crystal, space group, system, measured, theory, result
GaAl₂Sb₃, P3m1, -, -, DFT-PBEsol, lattice parameter a 4.350 Å; c-axis lattice parameter 10.65 Å
Na₂CdSnS₄, I4̄2m, -, -, DFT-PBEsol, lattice parameter a 7.272 Å; c-axis lattice parameter 6.580 Å; mass density 3.869 g cm⁻³; average nearest-neighbour interatomic distance 2.597 Å; shortest interatomic distance 2.413 Å
CoCuSi2, Pmn21, -, -, DFT (LDA), N(E) within ~0.2 eV of EF 0.389 states/eV per atom
WSeTe, P3̄m1, "two-dimensional crystal, 1 layer", -, r2SCAN+D3(BJ), effective mass of electrons 0.36 mₑ
MgZn₂O₃, Cmc2₁, -, -, DFT-PBEsol, average volume per atom 12 Å^3/atom
CuAl₇, P2/m, "Pb on the Al site (site 2 of 5), 1 in 28", -, PBE+D3(BJ), N(E) within ~0.4 eV of EF 0.398 states/eV per atom
Co₂NiCu, I4/mmm, "(100) face, 3.4 Å film", -, DFT-PBEsol, calculated Eg 0.0 eV
Nb₄C₂PS, P6̄m2, -, -, DFT-r2SCAN, N(E) within ~0.2 eV of EF 0.403 states/eV per atom
TaS2, R-3m, -, -, WC, calculated Eg 0.0 eV
ZrTiO4, Pc, "(010) surface, 9.9 Å film", -, DFT-PBEsol, electron affinity (EA) 4.0 eV
RuGe, Pm3̄m, -, -, DFT-PBE, lattice parameter a 3.037 Å; mass density 10.30 g cm⁻³; average nearest-neighbour interatomic distance 2.630 Å; Ge–neighbour distance averaged over the 8 closest atoms 2.630 Å
tetragonal HfO₂, -, "(100) face, 9.0 Å film", bulk HfO2 (phase not stated): smallest direct gap = 5.9 eV, DFT (LDA), calculated Eg^dir 3.249 eV